Ca4SbBiO (I4mm) by LDA => atomic volume 24.5 Å^3/atom
SnGe (tin germanide) (I-4m2) by r²SCAN => DOS near E_F (about ±0.2 eV) 0.404 states/eV per atom, Fermi velocity averaged over the Fermi surface 12.87 10⁵ m/s
In2SeS (P-6m2), -1% equibiaxial strain in (0001) by r2SCAN+rVV10 => electron band mass 0.16 m₀
YCo4B (yttrium cobalt boride) (P6/mmm), ferromagnetic by WC => total magnetic moment per atom 0.57 Bohr magnetons per atom [measured: YCo4B (P6/mmm): saturation moment per atom 0.443 μB]
In2NSb (P3m1) by r2SCAN+D3(BJ) => DOS near E_F (about ±0.2 eV) 0.306 states/eV per atom
ZnSn5O6 (Cm), at 10 GPa by r2SCAN+D3(BJ) => atomic volume 14.3 Å^3/atom
TiGaAl intermetallic (I4_1md), +3% [001] uniaxial strain by PET-OMAD-S (machine-learned potential) => atomic volume 15.5 Å^3/atom
CaZnO2 (calcium zinc oxide) (P3m1) by LDA => C33 133.6 GPa, C44 18.55 GPa, Hill-averaged Poisson ratio 0.404, longitudinal wave velocity of the polycrystalline aggregate 5.834 km/s, transverse wave speed c_T in a polycrystalline solid 2.342 km/s, elastic Debye temperature θ_D 328.1 K